cubic C (Fd-3m), Ir_C, spin-polarized, total moment 1 μB at charge state 0 and 0 μB at charge state -1 by DFT-r2SCAN => mass-weighted displacement ΔQ between the charge states (0/-1) 1.73 amu^½ Å, largest displacement of an atom between the charge states (0/-1) 0.11 Å
BN (F-43m), Cu on B's site, net spin 3 μB at charge +1 and 2 μB at charge 0 by HISS => mass-weighted displacement ΔQ between the charge states (+1/0) 0.66 amu^½ Å, largest displacement of an atom between the charge states (+1/0) 0.05 Å
bixbyite In2O3, Ga_In-V_In complex, 6-fold O-coordinated In site (mean distance 2.18 Å) and 6-fold O-coordinated In site (mean distance 2.19 Å), total magnetic moment 1 μB for q = -2 and 0 μB for q = -3, metastable configuration for q = -2 by DFT-HSE06 (remark: one charge is never the lowest (negative U)) => mass-weighted displacement ΔQ between the charge states (-2/-3) 2.94 amu^½ Å, largest displacement of an atom between the charge states (-2/-3) 0.17 Å
4H-SiC (P63mc), Si_C-O_i complex, C site with quasi-cubic stacking, spin magnetic moments of 0 μB in the +2 charge state and 1 μB in the +1 charge state, with the +2 state in a metastable atomic configuration by DFT-HSE06 (remark: one charge is never the lowest (negative U)) => mass-weighted displacement ΔQ between the charge states (+2/+1) 3.67 amu^½ Å, largest displacement of an atom between the charge states (+2/+1) 0.44 Å